First-principles data

HISS run on monoclinic ZrO2 [P21/c, no. 14], substitutional Ta on the Zr site (Ta(Zr)), spin state with total moment 0 μB for defect charge +1 and 1 μB for defect charge 0 (remark: this method missed its lab check) finished: (+1/0) charge transition level above the VBM = 5.12 eV, donor ionization energy (+1/0) = 1.02 eV
r²SCAN ΔSCF on r²SCAN+rVV10 geometries run on clean (111) surface of copper, C atom (in C2H4; bonded to 2 H and C, and to Cu of the surface; one of 2 alike) of the adsorbed product of the step Et* → CH2=CH2* + H* (earlier: Et is adsorbed alone), θ = 1.14 nm⁻² (remark: not checked against measurements; the product may have lower forms) finished: C 1s CLS (reference: C bonded to 3 H and C in C2H6 gas, adsorbate-free surface WF added) = -1.86 eV, ΔBE_initial(C 1s) vs C bonded to 3 H and C in gas-phase C2H6 (adsorbate-free surface WF added) = 2.17 eV, final-state term of the C 1s CLS (ref. C bound to 3 H and C in C2H6 gas, adsorbate-free surface WF added) = -4.03 eV
rev-vdW-DF2 run on adsorbate-free Si(001)-(2x1), band of the Ge-H stretch of GeH2 bonded to C and Si (the lower in wavenumber of 2 such; one mode per cell) at the reacting site after the step GeH3CH3(g) → GeH2CH3* + H* (at the two atoms of one dimer (bare Si and bare Si)), 2.4 nm² per periodic cell (remark: the product may have lower forms) finished: d_avg of the bonds involved in the stretching mode = 1.552 Å
optB88-vdW//rev-vdW-DF2 run on O* on Si-terminated IrSi(011), axes b < a < c, pre-covered by 2.5 OH*/nm², slab cell with a surface area of 1.57 nm² (remark: the same calculation in rev-vdW-DF2 missed its lab check on clean surfaces) finished: reaction energy of formation from gaseous H2O and gaseous H2 = -0.02 eV, ΔΔE_ads vs. clean surface (positive = weaker binding) = -0.09 eV
DFT-r2SCAN run on interstitial O near the interface of SiO2 on Si(111), 0.7 Å into the Si from interface 1, bonded to 2 Si at charge 0, bonded to 2 Si at charge -2 (remark: one site in one model; one charge is only metastable; its rebonding leaves an atom further out short of a bond; the same calculation in HSE06 missed its lab check) finished: Fermi energy relative to the Si VBM at which charge states 0 and -1 are equally stable = 3.19 eV, Fermi energy relative to the Si VBM at which charge states 0 and -2 are equally stable = 2.15 eV, Fermi energy relative to the Si VBM at which charge states -1 and -2 are equally stable = 1.11 eV
r²SCAN+rVV10 run on Ge(100)-(2×1), with one SH and one H on each dimer, and every SH on the same side of the row, Cl atom (in Cl3Ti; bonded to Ti; accepting an H bond from S; one of 3 alike) of the adsorbed product of the step S-H* + TiCl4 → S-TiCl3* + HCl, coverage 0.78 per nm² (remark: the product may have lower forms) finished: Cl–Ti bond length = 2.21 Å, H···A contact length of the accepted hydrogen bond (D = S) = 2.59 Å, height above the topmost non-hydrogen atom of the adsorbate-free surface = 1.2 Å
HSE06 on r²SCAN geometries run on amorphous Ga-Zn oxide (Ga:Zn = 1:2), Zn atom (bonded to 4 O; 2.46 Å from the defect) at interstitial H (charge -1; as a hydroxyl; nearest metals Zn at 2.2 Å, Zn at 2.4 Å, Zn at 2.5 Å, Zn at 2.6 Å and Zn at 2.7 Å) (remark: such values missed their lab check; a learned potential made the glass; metals trap two of the electrons, and in HSE06 such forms are almost never as stable as charge +1; includes a lasting rearrangement of the glass) finished: ⁶⁷Zn quadrupole coupling constant (C_Q) = 27.6 MHz
r²SCAN with HSE06 band edges run on HfSiO4 [I41/amd, no. 141], substitutional Mg on the Si site (Mg(Si)), at the chemical-potential limit giving the lowest formation energy, Δμ(Mg) = -5.03 eV, Δμ(Si) = -7.1 eV (elemental references) (remark: not converged with the cell's size; not checked against measurements) finished: ΔE_f(q = -2) with the Fermi energy at the VBM = 8.43 eV, midgap formation energy = 1.19 eV
r²SCAN+rVV10 run on a-InGaZnO4 with 6.9 surface OH sites per nm², band of the umbrella of CH3 bonded to Al (one mode per cell) at the reacting site after the step O-H* + O-AlMe2* → (O)2AlMe* + CH4 (earlier: AlMe3 monomer binds at O-H and loses Me as CH4), 1.2 nm² per periodic cell (remark: such values missed their lab check in r2SCAN+rVV10; one small patch, and a learned potential made the glass; noisy force constants; the product may have lower forms) finished: harmonic vibrational wavenumber ν̃ = 1210 cm^-1, harmonic vibrational frequency upon H-to-D isotopic substitution = 954 cm^-1
r²SCAN on HSE06 geometries run on C [Fd-3m, no. 227], substitutional Os atom (Os(C)), charge -1, spin 1/2, about C3v symmetry, nucleus: C with 4 C at 1.54 to 1.56 Å, 3.08 Å from the atom with the most spin, mean of 3 alike (remark: in a test radical the isotropic part was over 25% off the all-electron value) finished: isotropic HFCC for ¹³C = 14.1 MHz, axial component b of the carbon-13 hyperfine tensor (A∥ = a + 2b) = 0.46 MHz
DFT-HSE06 run on bixbyite In2O3, substitutional Bi on the In site (Bi(In)), charge +1, spin 1/2, on the In site with 6 O at a mean 2.19 Å, about C2 symmetry, nucleus: In with 6 O at 2.13 to 2.22 Å, 3.89 Å from the atom with the most spin, mean of 2 alike (remark: the isotropic part lacks core polarization) finished: smallest-magnitude principal value of the ¹¹⁵In hyperfine tensor = 14.2 MHz, intermediate-magnitude principal value of the ¹¹⁵In hyperfine tensor = 14.4 MHz, principal ¹¹⁵In hyperfine coupling constant of largest magnitude = 18.0 MHz
harmonic transition-state theory on rev-vdW-DF2 run on SiF2N(CH3)2* dissociation to SiFN(CH3)2* + F* on the CoSi2(110) surface exposing both Co and Si (remark: this method missed its lab check on barriers) finished: log10 k_f(200 °C) in s⁻¹ = 6.6, log10 k_f(300 °C) in s⁻¹ = 7.8, log10 k_f(400 °C) in s⁻¹ = 8.6
r²SCAN+rVV10 with HSE06 band edges run on In3AlAs4 [P-43m, no. 215], substitutional Ca on the Al site (Ca(Al)), atomically ordered alloy, growth limit most favourable to defect formation, calcium and aluminum chemical potentials of -2.58 and -1.17 eV, respectively, measured from the elements (remark: not converged with the cell's size; not checked against measurements) finished: ΔE_f(q = -1) with the Fermi energy at the VBM = 2.06 eV, midgap formation energy = 1.54 eV
r²SCAN+rVV10 run on bare h-La2O3(0001) slab, etch step HBr(g) → Br (on 2 La) + H (on 1 O), with the surface's La-O formed (HBr splitting its H-Br bond, starting over La and O), 1.20 nm² slab cell (remark: not checked against measurements) finished: E_ads before reaction (negative = bound) = -0.32 eV, energy of reaction, separated reactants to product = -2.11 eV
DFT-HSE06 run on MgO [Fm-3m], Hg on Mg's site, charge +1, spin 1/2, about D4h symmetry, nucleus: O with 5 Mg at 1.99 to 2.12 Å and 1 Hg at 2.29 Å, 2.29 Å from the atom with the most spin, mean of 2 alike finished: ¹⁷O principal hyperfine coupling constant (smallest in magnitude) = 9.41 MHz, ¹⁷O A-tensor eigenvalue of intermediate magnitude = 9.41 MHz, ¹⁷O principal hyperfine coupling constant (largest in magnitude) = 15.7 MHz, core spin-polarisation contribution to A_iso(¹⁷O) = -2.32 MHz
PBEsol on HSE06 geometries run on 4H-SiC [P63mc, no. 186], As-Ti pair (As(Si)–Ti(Si)), 4H polytype, charge 0, spin 1/2, on the hexagonal site of Si and the quasi-cubic site of Si, about Cs symmetry, nucleus: Si with 4 C at 1.83 to 1.90 Å, 3.11 Å from the atom with the most spin, mean of 2 alike finished: ∫(ρ↑ − ρ↓) dV over the atom's Voronoi cell = 0.009 electrons
optB88-vdW//rev-vdW-DF2 run on the reaction 13/5 Ti5Si3(s) + SiCl4(g) → 11/5 Ti5Si4(s) + 2 TiCl2(s) (remark: not checked against measurements) finished: E_elec(products) − E_elec(reactants) = -3.99 eV, Gibbs reaction energy at 200 °C, all gases at 1 bar each = -2.81 eV, Gibbs reaction energy at 300 °C, all gases at 1 bar each = -2.58 eV, Gibbs reaction energy at 400 °C, all gases at 1 bar each = -2.36 eV
r²SCAN+rVV10//rev-vdW-DF2 run on Al(CH3CH(CH2)CH3)2(Me-amd) adsorbed on Al/Cu-terminated η2-CuAl(001) (axes b < c < a), Me-amd: N,N'-dimethylacetamidinate (remark: the same calculation in rev-vdW-DF2 missed its lab check; some starts fell apart, so it may be short-lived) finished: adsorbate binding energy (negative = attractive) = -2.09 eV, E_form using solid Al and CH4, NH3 and H2 gases as references = 7.55 eV
r²SCAN+rVV10 run on amorphous Si2N2O with NH2, OH and NH surface densities of 1.7, 3.4 and 3.4 nm⁻², respectively, etch step (*N)(*O)2Si(OH) + H2O(g) + H2O(g) → (*O)2Si(OH)2 + *NH + H2O(g) (H2O breaking the Si-N back bond, with a second H2O as the proton's relay), Si site with initial Si-O bond lengths of 1.62, 1.63 and 1.63 Å and Si-N of 1.71 Å, cleavage of the 1.71 Å bond, 1.18 nm² surface cell (remark: not checked against measurements; its edge-sharing tetrahedra may be unusually reactive; one patch of a glass that a learned potential made; one site of one small amorphous model; the surface is metastable, as it has a lower form) finished: net energy change from isolated reactants to isolated products = -0.37 eV, reaction energy ΔE_r (free reactants to adsorbed products, desorption excluded) = -1.02 eV, energy required to desorb the volatile reaction product = 0.65 eV
DFT-HSE06 run on an In vacancy near the interface of pseudomorphic In0.5Ga0.5As on InP(001), 3.7 Å into the InP from interface 1, at a site bonded to 4 P, Fermi level at the VBM of In0.5Ga0.5As, against tetragonal In (remark: one site in one model; the defect moves or rebonds away from this site; a hybrid's energy for a metal is a doubtful reference; not checked against measurements) finished: formation energy (q = +1) = 3.07 eV, formation energy (q = 0) = 3.78 eV
r²SCAN+rVV10 run on amorphous Zr2Al2O7, reaction Al-O + HCl → Al-Cl + H-O of one molecule with one Al-O bond, at one 1.78 Å bond picked for a low transition state, with the attacked Al bonded to 4 O, and the leaving O to 1 Al and 2 Zr at angles of 93° and 104° to the bond (remark: this method missed its lab check on reaction energies; a learned potential made the glass; other bonds change too; the search is unsure in glasses with a metal; the molecule falls apart with no barrier; the attacked bond doesn't fully break) finished: ΔG of reaction at 25 °C, 1 bar per gas = 0.52 eV, ΔG of reaction at 400 °C, 1 bar per gas = 1.14 eV, ΔG of reaction at 900 °C, 1 bar per gas = 1.96 eV
LAK ΔSCF on r²SCAN geometries run on amorphous Ga-Zn mixed oxide with a molar Ga-to-Zn ratio of 1:1, O atom (of a hydroxyl; neighbours Ga at 1.90 Å (which has 5 O), Zn at 2.02 Å (4 O); H at 0.973 Å; 0.97 Å from the defect) at interstitial H (charge +1; as a hydroxyl; nearest metals Ga at 2.4 Å, Ga at 2.4 Å, Zn at 2.5 Å, Zn at 2.6 Å and Zn at 2.9 Å) (remark: a learned potential made the glass; without the cell's charged background, about 0.2 eV higher per unit of positive charge) finished: O 1s core-level binding energy shift relative to the O average in the defect-free film = 1.15 eV
finite-field PBEsol run on β-Si3N4(0001) with 6.0 NH2 and 6.0 NH per nm², those unreacted N-H bonds that were held in place (11 per cell) around the step N-MoF5* + NH3 → N-MoF4(NH2)* + HF (earlier: MoF6 binds at N-H and loses F as HF; one surface proton had also moved), 1.5 nm² cell (remark: not checked against measurements; each bond is taken as a local mode) finished: pre-reaction IR intensity summed over their stretching modes, with the field perpendicular to the surface = 129 km/mol
HISS run on anatase TiO2 [I41/amd], Mn on Ti's site, net spin 2 μB at charge +1 and 3 μB at charge 0 (remark: the same atoms are lower as another defect; the spin is unsure; may be a broken-symmetry spin state; the host also self-traps holes; such values missed their lab check) finished: E_opt (vertical), hole photoionization to the valence band from charge +1 = 2.79 eV
DFT-r2SCAN run on perfect crystal of hcp Ru, uniaxial tensile strain perpendicular to (20-21) at 0 K, no Poisson contraction or shear, minimal cell precluding slip, positive in tension finished: σ_nn(ε = 18%) = 49.1 GPa, σ_nn(ε = 19.5%) = 49.3 GPa, σ_nn(ε = 20.25%) = 49.2 GPa, σ_nn(ε = 21%) = 49.0 GPa, σ_nn(ε = 24%) = 47.3 GPa, σ_nn(ε = 27%) = 44.6 GPa
r²SCAN with HSE06 band edges run on WO3 [P21/c, no. 14], substitutional Ir on the W site (Ir(W)) (remark: spin-orbit coupling matters here, and is left out; less sure for a partly filled d or f shell; a charge may not be stable; the host's gap is unsure) finished: (+2/+1) charge transition level above the VBM = 1.09 eV, (+2/+1) charge transition level below the CBM = 2.01 eV, (+1/0) charge transition level above the VBM = 1.11 eV, donor ionization energy (+1/0) = 1.99 eV
rev-vdW-DF2 run on α-cristobalite SiO2(101) slab bearing 4.9 single silanols (≡Si-OH) per square nanometer of surface, band of the O-H stretch of weakly hydrogen-bonded OH bonded to Si (the lower in wavenumber of 2 such; one mode per cell) at the reacting site before the step O-HfBr3* + H → O-HfBr2* + HBr (earlier: HfBr4 binds at O-H and loses Br as HBr), 1.6 nm² per periodic cell (remark: not checked against measurements) finished: out-of-plane IR intensity per cell = 120 km/mol
transition-state theory on HSE06-D3(BJ) on r²SCAN+rVV10 geometries run on single Cl atom on free-standing 1H-MoS2 (monolayer), O_S substitutional defect on the upper face (remark: not checked against measurements; bonds of the sheet break open; new bonds form within the sheet; the atom probably desorbs more easily than it passes; rough, by a factor of ten or more; no tunnelling) finished: log10 of the rate of crossing the barrier through the sheet in s⁻¹, from where it lands from above, 25 °C = -103.7, log10 of the rate of crossing the barrier through the sheet in s⁻¹, from where it lands from above, 400 °C = -39.7
DFT-HSE06 run on substitutional fluorine impurity (F_O) in an amorphous oxide of Ga and Zn in the atomic ratio 2:1, site-averaged (remark: a learned potential made the glass; not checked against measurements) finished: (+1/-1) charge transition level below the CBM = -0.26 eV
r²SCAN+rVV10 run on a-As2Se3, reaction Se-Se + H2 → Se-H + H-Se of one molecule with one Se-Se bond, at one 2.37 Å bond picked for a low product, with the attacked Se bonded to 1 Se and 1 As, and the leaving Se to 1 Se and 1 As at an angle of 97° to the bond, in the product (remark: a learned potential made the glass) finished: attacked-Se Bader charge = -0.11 e, Bader effective charge of the departing Se atom = -0.12 e, net Bader charge on the reacting molecule's attacking H = -0.03 e, transferred-H Bader charge = -0.04 e
rev-vdW-DF2 run on SiFN(CH3)2–TiSi2(131) adsorption system (Strukturbericht C54 substrate, Si/Ti termination, Miller indices in the a < b < c setting) finished: smallest bond length between N of the adsorbate and Ti of the surface = 2.29 Å, nearest-neighbour distance from adsorbate Si to surface Si = 2.36 Å, smallest bond length between Si of the adsorbate and Ti of the surface = 2.72 Å, smallest bond length between F of the adsorbate and Ti of the surface = 2.31 Å, length of the C–N bond in the adsorbed state = 1.48 Å, length of the N–Si bond in the adsorbed state = 1.83 Å
PBEsol on HSE06 geometries run on wurtzite GaN [P63mc, no. 186], B-Zn pair (B(Ga)–Zn(Ga)), charge 0, spin 1/2, about C1 symmetry, nucleus: N with 4 Ga at 1.94 to 1.96 Å, 2.98 Å from the atom with the most spin finished: a_iso(¹⁴N) = 4.38 MHz, axial part b of the ¹⁴N hyperfine interaction (A∥ = a_iso + 2b) = 3.41 MHz, C_Q(¹⁴N) = -0.19 MHz, ∫(ρ↑ − ρ↓) dV over the atom's Voronoi cell = 0.065 electrons